{"compound": "Ni₅O₄(AsO₄)₂ (110) surface", "space_group": "C2/m", "system": "top layer half a layer of Ni, then O", "method": "r2SCAN", "tensile surface stress averaged over directions [N/m]": 0.0}
{"compound": "EuBi₂S₄ (001) surface", "space_group": "Pnma", "system": "top layer S, then BiS", "method": "r2SCAN", "tensile surface stress averaged over directions [N/m]": -0.5}
{"compound": "ErFe₂Ge₂ (103) surface", "space_group": "I4/mmm", "system": "top layer Fe, then Ge", "method": "r2SCAN", "tensile surface stress averaged over directions [N/m]": 0.9}
{"compound": "rhombohedral AgBiSe2", "space_group": "R-3m", "system": "(10-11) surface, ending in half a plane of Ag over Se", "method": "r2SCAN", "tensile surface stress averaged over directions [N/m]": -0.4}
{"compound": "Y₃Rh (100) surface", "space_group": "Pnma", "system": "top layer 2 Y, then Rh", "method": "r2SCAN", "tensile surface stress averaged over directions [N/m]": 1.5}
{"compound": "LiGaGe", "space_group": "P63mc", "system": "(10-10) surface, ending in half a plane of Li over GaGe", "method": "r2SCAN", "tensile surface stress averaged over directions [N/m]": -0.5}
{"compound": "C₂₀H₄₄Li₂N₄ (10-1) surface", "space_group": "P-1", "system": "top layer H (out of C₂H₃), then H, H, CH, H, H, C₂H₂ (out of C₂H₃) and H", "method": "r²SCAN+rVV10", "tensile surface stress averaged over directions [N/m]": 0.1}
{"compound": "hcp Co", "space_group": "P63/mmc", "system": "(10-11) surface, ending in Co over Co", "method": "r2SCAN", "tensile surface stress averaged over directions [N/m]": 1.8}
{"compound": "Ti₂Sn (10-10) surface", "space_group": "P6₃/mmc", "system": "top layer half a layer of Ti, then TiSn", "method": "r2SCAN", "tensile surface stress averaged over directions [N/m]": 0.3}
{"compound": "MgSnF₄ (001) surface", "space_group": "P-1", "system": "top layer Sn, then 2 F", "method": "r2SCAN", "tensile surface stress averaged over directions [N/m]": 0.1}
{"compound": "Zr8Sn", "space_group": "I4/mmm", "system": "(100) surface, ending in half a plane of Zr2Sn over 3 Zr", "method": "r2SCAN", "tensile surface stress averaged over directions [N/m]": 2.1}
{"compound": "CaNiSi2", "space_group": "Cmcm", "system": "(100) surface, ending in CaNiSi2 over CaNiSi2", "method": "r2SCAN", "tensile surface stress averaged over directions [N/m]": 0.7}
{"compound": "Mg₂Ni₃Si Laves phase (0001) surface", "system": "top layer half a layer of Si, then Mg", "method": "r2SCAN", "tensile surface stress averaged over directions [N/m]": 2.2}
{"compound": "Sr₂GaWO₆ (10-2) surface", "space_group": "P2₁/c", "system": "top layer half a layer of Ga, then O", "method": "r²SCAN+U", "tensile surface stress averaged over directions [N/m]": 0.3}
{"compound": "HfRhCuSn", "space_group": "F-43m", "system": "(100) surface, ending in half a plane of RhCu over HfSn", "method": "r2SCAN", "tensile surface stress averaged over directions [N/m]": 1.8}
{"compound": "NiRh₃Ga₂ (0001) surface", "space_group": "P-3m1", "system": "top layer half a layer of Rh, then Ga", "method": "r2SCAN", "tensile surface stress averaged over directions [N/m]": 2.3}
{"compound": "Ca₃Si₂As₄ (141) surface", "space_group": "P2₁/c", "system": "top layer 3 Si, then Si", "method": "r2SCAN", "tensile surface stress averaged over directions [N/m]": 0.4}
{"compound": "TaPt₂ (001) surface", "space_group": "Cmcm", "system": "top layer TaPt₂, then TaPt₂", "method": "r2SCAN", "tensile surface stress averaged over directions [N/m]": 3.3}
{"compound": "GdCoC", "space_group": "P42/mmc", "system": "(101) surface, ending in half a plane of Co over Gd", "method": "r2SCAN", "tensile surface stress averaged over directions [N/m]": 2.2}
{"compound": "NaPb₂IO₆ (001) surface", "space_group": "P2₁/c", "system": "top layer Pb, then O", "method": "r2SCAN", "tensile surface stress averaged over directions [N/m]": 0.8}
{"compound": "NbS₄ (11-1) surface", "space_group": "C2/c", "system": "top layer 3 S, then S", "method": "r²SCAN+rVV10", "tensile surface stress averaged over directions [N/m]": 0.0}
{"compound": "TbZrSb (101) surface", "space_group": "I4/mmm", "system": "top layer half a layer of Zr, then Tb", "method": "r²SCAN+rVV10", "tensile surface stress averaged over directions [N/m]": 1.1}
{"compound": "Y6GaAl2", "space_group": "Immm", "system": "(011) surface, ending in half a plane of Ga over YAl", "method": "r2SCAN", "tensile surface stress averaged over directions [N/m]": 0.9}
{"compound": "Zn₃WN₄ (110) surface", "space_group": "Pmn2₁", "system": "top layer Zn, then N and Zn", "method": "r2SCAN", "tensile surface stress averaged over directions [N/m]": -1.3}